Na7Pr16CuGeRu7O48 in No. 2 / r²SCAN (remark: 4f moments left out; the magnetic order is undecided) / net magnetization: 0.03 Bohr magnetons per atom
Ca2C3 in C2/m / r²SCAN / volume per atom: 14.6 Å³/atom